Computed values

r2SCAN+rVV10//rev-vdW-DF2 predicts that the Sc(CH3)Br2 + H → ScBr2 + CH4 reaction with all species adsorbed on Al/Sc-terminated Al3Sc(111) (remark: this method puts whole depositions too far uphill) has a reaction energy (each species adsorbed separately) of 0.12 eV. ωB97M-V/SMD//B3LYP-D4 predicts that the second transition state in the aqueous cleavage of the Si-O bond of SiF3-OPO(OH)2 (a cluster model of phosphosilicate glass) by acid hydrolysis with H3O⁺ (3 further explicit waters, etchant at 1 mol/L, associative path; at this point: 2 H transfers) has a Si-O Wiberg bond order (bond to the leaving group) of 0.53, an intrinsic atomic orbital charge on the central Si of 2.06 e and an intrinsic atomic orbital charge on the leaving O of -0.98 e. RPBE on r2SCAN+rVV10 geometries gives a shorted capacitor of wurtzite Al0.67Sc0.33N (0001) between N-ended VN(111) electrodes (8 cation planes thick, ordered alloy with zigzag chains of the rarer cation, rock-salt VN strained to fit the film, abrupt single-domain model) (remark: the same calculation in HSE06 missed its lab check; an electrode reconstructed; sensitive to spin) an electron barrier (interface that the polarization points away from) of 2.05 eV, an electron barrier (interface that the polarization points toward) of 1.99 eV, a hole barrier (interface that the polarization points away from) of 0.80 eV and a hole barrier (interface that the polarization points toward) of 0.85 eV. r²SCAN predicts that an O atom (bonded to 1 In, 2 Ga and 1 Zn; 3.54 Å from the defect) at an O vacancy (charge 0; the missing O was bonded to 2 In, 1 Ga and 1 Zn; nearest metals In at 1.8 Å, In at 1.9 Å, Ga at 2.2 Å, Zn at 2.5 Å and Ga at 3.6 Å) in amorphous phase of In-Ga-Zn-O with 1:3:2 cation stoichiometry (remark: such values missed their lab check; a learned potential made the glass) has a quadrupole coupling C_Q of ¹⁷O of 2.22 MHz and a field-gradient asymmetry η of 0.80.